Calculated properties

compound  symmetry  system  method  remark  result
CsCl-type IrAl(110)/7.9 O atoms per nm²/CsCl-type IrAl(110) junction  -  stacking from bottom to top, close-packed rows parallel  PBEsol + SOC + Landauer transport  the same calculation in r2SCAN missed its lab check on sharp joins of pure metals; an idealized interface; a lower structure may exist  specific resistance 10.7 fΩ m²; 1 − T̄ (T̄ = mean electron transmission probability) 76.4 %; ballistic Landauer conductance per unit area 0.07113 ×10¹⁵ S/m²
H transfer from adsorbed HCOOH to adsorbed acac, giving Hacac* + HCOO*, on Ir(111)  -  Hacac: acetylacetone (enol), acac: acetylacetonate  harmonic transition-state theory on rev-vdW-DF2  this method missed its lab check on barriers  base-10 logarithm of the per-site forward rate constant in s⁻¹ at 200 °C and unit coverages 12.2; base-10 logarithm of the per-site forward rate constant in s⁻¹ at 300 °C and unit coverages 12.2; base-10 logarithm of the per-site forward rate constant in s⁻¹ at 400 °C and unit coverages 12.2; log10(k_rev/s⁻¹) at 300 °C, per site at unit coverages 8.9
m-HfO2  -  technetium incorporated on the hafnium sublattice, total magnetization (μB): 2 for q = -1, 1 for q = -2  HSE  -  total mass-weighted distortion ΔQ (-1/-2) 1.74 amu^½ Å; maximum atomic displacement between charge states -1 and -2 0.12 angstrom
non-crystalline In–Ga–Zn oxide with [In]:[Ga]:[Zn] = 2:3:1  -  hydroxyl's H at interstitial H (charge +1)  LAK on r²SCAN geometries  such values missed their lab check, which had only other elements; a learned potential made the glass; some sites include a lasting rearrangement of the glass  ²H nuclear quadrupole coupling constant C_Q (mean absolute value, 8 sites) 0.248 MHz; ²H nuclear quadrupole coupling constant C_Q (absolute value, minimum over 8 sites) 0.190 MHz; ²H C_Q magnitude (max. of 8 sites) 0.279 MHz; 1σ spread in the magnitude of C_Q(²H) across 8 sites 0.029 MHz
amorphous InGaZnO4 capped with amorphous Al2O3  -  O atom (bonded to 3 Al at 1.77 to 1.80 Å; 2.7 Å from the defect's centre; 1.5 Å into the amorphous Al2O3 from the interface) at an O vacancy with added N (charge +1; 0.1 Å into the amorphous InGaZnO4 from the interface) in a stack  HSE06 ΔSCF  atoms' shifts narrowly missed their lab check; one small model of the interface; includes a wider rearrangement of the stack; the band offset between the layers probably has the wrong sign  O 1s chemical shift from the average binding energy in the bulk-like region of the amorphous InGaZnO4 in the absence of the defect 1.81 eV
α-cristobalite SiO2(101) with 4.9 Q³ silanols/nm²  -  surface O atom (bonded to Si, and to Hf of the adsorbate; 0.3 Å below the adsorbate-free surface's top heavy atom) beside the adsorbed product of the step Hf-O-H* + Ti(OMe)4 → Hf-O-Ti(OMe)3* + MeOH (earlier: HfCl4 binds at O-H and loses Cl as HCl, then H2O replaces the grafted group's Cl with OH, releasing HCl (three times)), adsorbed at a surface density of 0.61 × 10¹⁴ per cm²  PBEsol ΔSCF on r²SCAN+rVV10 geometries  its lab check passed, but had no case like this; the product may have lower forms  O 1s BE (vs. E_vac of the adsorbate-free surface, one-point calibration to experiment) 536.76 eV; O 1s binding energy shift relative to the substrate peak -1.18 eV
Ti self-diffusion along the (11-21)[1-100] symmetric tilt grain boundary in hcp Ti  -  -  GGA-PBEsol  the same calculation in r2SCAN missed its lab check; not relaxed in its magnetic state  formation energy of the Ti self-interstitial atom (SIA) 1.75 eV
NH2/θ-TaN(0001) with a full monolayer of NH on the next-layer N positions  -  not dissociated, surface concentration 1.12E14 cm-2  vdW-DF2  an idealized termination; at best metastable, as a reacted form is lower in r2SCAN+rVV10; a bond of the surface opens  shortest N(ads)–N(surf) bond 1.46 angstrom
hydroxylated (0001) slab of wurtzite ZnO (bridging OH: 5.6 nm⁻²)  -  O atom (in C2H5O3Zn; bonded to O and Zn) of the adsorbed product of the step O-ZnEt* + O3 → O-Zn(OOOEt)* (earlier: ZnEt2 binds at O-H and loses Et as C2H6), adsorbed at a surface density of 0.92 × 10¹⁴ per cm²  r²SCAN ΔSCF on r²SCAN+rVV10 geometries  its lab check passed, but had no case like this; the slab has an unscreened polarization field; the product may have lower forms  relaxation contribution to the O 1s chemical shift with respect to the substrate peak 0.92 eV
single K atom on free-standing monolayer 1H-WS2 with a V_WS3 vacancy complex (one W and three neighbouring S, cut from the upper face)  -  at the top of the penetration barrier  r²SCAN+rVV10  -  distortion energy of the sheet 2.32 eV
interstitial H in amorphous In-Ga-Zn oxide (In:Ga:Zn = 10:1:1)  -  mean over sites  r²SCAN  a learned potential made the glass; not checked against measurements; in r2SCAN it would probably ionise first at some sites  lowest E_m for one H jump from metal to metal, charge -1 0.82 eV
free-standing (011) slab of polar orthorhombic (Pca21) ZrO2 with 8 cation layers  -  polar axis ∥ c, double-sided HF adsorption at 3 per 38 Å² per face  r²SCAN+rVV10  not checked against measurements  percent change in the distance between cation planes 1 and 2 with respect to the bulk (counting from the positively polarized surface) -6.6 %; percent change in the distance between cation planes 2 and 3 with respect to the bulk (counting from the positively polarized surface) 2.3 %; percent change in the distance between cation planes 3 and 4 with respect to the bulk (counting from the positively polarized surface) 0.6 %; percent change in the distance between cation planes 4 and 5 with respect to the bulk (counting from the positively polarized surface) 1.5 %; percent change in the distance between cation planes 5 and 6 with respect to the bulk (counting from the positively polarized surface) -0.3 %; percent change in the distance between cation planes 6 and 7 with respect to the bulk (counting from the positively polarized surface) 0.9 %
an O vacancy with added NH near the interface of amorphous Al2O3 on amorphous InGa3Zn2O8  -  0.7 Å into the amorphous Al2O3 from interface 1  r²SCAN  one site in one model; the glass itself may hold the carrier; includes a wider rearrangement of the stack; the same calculation in HSE06 missed its lab check  thermodynamic transition level ε(+2/0) relative to the valence band maximum of amorphous InGa3Zn2O8 0.48 eV
Mo(CH3)Cl* → Mo(CH3)* + Cl* on Mo(110)  -  -  harmonic transition-state theory on RPBE//rev-vdW-DF2  an earlier saddle may be higher  log10(k_f/s⁻¹) at 200 °C 7.6; log10(k_f/s⁻¹) at 300 °C 8.5; log10(k_f/s⁻¹) at 400 °C 9.1; log10(k_rev/s⁻¹) at 300 °C, per site at unit coverages 11.2
amorphous In-Zn-O with In:Zn = 1:3  -  Zn atom (neighbours O at 1.94, 1.97, 2.03 and 2.24 Å; nearest metal Zn at 2.75 Å; 2.28 Å from the defect) at an O vacancy (charge +1; the missing O was bonded to 2 In and 2 Zn; nearest metals In at 1.8 Å, Zn at 2.3 Å, In at 2.6 Å, Zn at 3.2 Å and Zn at 3.3 Å)  LAK on r²SCAN geometries  not checked against measurements; a learned potential made the glass; it may ionize in a larger cell; the isotropic part lacks core polarization; this form is never the stable one in HSE06  A_iso(⁶⁷Zn) 10.9 MHz; ⁶⁷Zn hyperfine coupling A_xx (smallest-magnitude principal value) 8.6 MHz; ⁶⁷Zn hyperfine principal value (intermediate in magnitude) 9.9 MHz; largest-magnitude principal component of the zinc-67 hyperfine interaction 14.3 MHz
Si  Fd-3m  under a constant hydrostatic tension of 2 GPa, in tension along [100], other stresses relaxed, stress and strain counted from the hydrostatic state  r²SCAN  -  transverse strain ε_⊥ orthogonal to [010] and the load under an applied tensile strain of 1% -0.2 %; transverse strain ε_⊥ orthogonal to [010] and the load under an applied tensile strain of 2.5% -0.6 %; transverse strain ε_⊥ orthogonal to [010] and the load under an applied tensile strain of 5% -1.1 %; transverse strain ε_⊥ orthogonal to [010] and the load under an applied tensile strain of 7.5% -1.5 %; transverse strain ε_⊥ orthogonal to [010] and the load under an applied tensile strain of 10% -1.9 %; transverse strain ε_⊥ orthogonal to [010] and the load under an applied tensile strain of 12.5% -2.2 %
SiHI* → SiI* + H* on the Si-terminated Mo3Si(110) surface  -  -  rev-vdW-DF2  not checked against measurements  Δ_rE for separately adsorbed species 0.24 eV
(0001)-oriented LaF3 surface  -  reaction LaI2* + F* + SiI4(g) → LaI3* + SiFI3(g) at a top La atom (originally bonded to 9 F), surface area of 1.33 nm² per cell  RPBE//r²SCAN+rVV10  not checked against measurements  reaction energy of the ligand's uptake -0.21 eV
wurtzite AlN with B on 8.33% of the cation sites  -  (0001) film at 0% biaxial strain, one quasi-random Al44B4N48 cell, uniform polarization reversal through the layered hexagonal structure  HSE06 on r²SCAN+rVV10 geometries  -  theoretical bandgap energy (at the transition state) 4.89 eV
phosphosilicate glass (P/Si molar ratio 0.125, simulated as Si32P4O74)  -  reaction P-O + NH3 → P-NH2 + H-O of one molecule with one P-O bond, on average for 3 bonds taken as representative  r²SCAN on r²SCAN+rVV10 geometries  barely checked against measurements; the glass is a bond-switching model; probably about 0.2 eV too low, to judge by coupled cluster on molecules; at some sites a higher saddle may lie on the way; at some sites the H passes by way of another atom  ΔE‡ (relative to the separated gas molecule and glass) 1.72 eV
orthorhombic ScRuSi  -  no grain boundaries, completely diffuse surface scattering, orientation average  r²SCAN + a Boltzmann size-effect model  not checked against measurements; its bulk resistivity comes from a calculation that missed its lab check  295 K resistivity of a 5 nm-thick film 97.9 μΩ-cm; 295 K resistivity of a 10 nm-thick film 89.5 μΩ-cm; 295 K resistivity of a 20 nm-thick film 85.6 μΩ-cm; 295 K resistivity of a 50 nm-thick film 83.4 μΩ-cm
gaseous CoH(NH2)(CO)2(NO)  -  -  r²SCAN-D4//ωB97X-D3(BJ)  spin-contaminated; a species has a lower, rearranged form  triplet energy relative to the singlet state 62.9 kJ mol⁻¹
a-MoO3 surface (4.1 OH nm⁻²) representing the native oxide of molybdenum  -  reaction C4H9S* → C4H8 + SH* at a full inhibitor layer of butanethiol (bound by BuSH + OH* → C4H9S* + H2O; 4.1 per nm²), A = 1.46 nm² per cell  transition-state theory on optB88-vdW//r²SCAN+rVV10  r2SCAN+rVV10 missed its lab check on layers' densities and losses; its electronic state is in doubt; may be too low, as electrons probably enter the slab's coarsely sampled conduction band; one patch of a glass that a learned potential made  activation energy of the forward reaction from the local Arrhenius slope at 250 °C 1.95 eV; base-10 logarithm of the forward rate constant in s⁻¹ at 250 °C -5.1; decadic logarithm of the reverse reaction rate constant, k in s⁻¹, at 250 °C 0.8
clean RuAl(110)  -  C atom (bonded to 3 H and C, and to Ru of the surface) of intact adsorbed acetylacetone (enol), adsorbed at a surface density of 1.00 × 10¹⁴ per cm²  RPBE ΔSCF on r²SCAN+rVV10 geometries  not checked against measurements  core-level C 1s binding-energy shift (relative to C bonded to 3 H and C in gaseous Hacac, 1.50 Å from its heavy neighbour, after adding the adsorbate-free surface's work function) -1.21 eV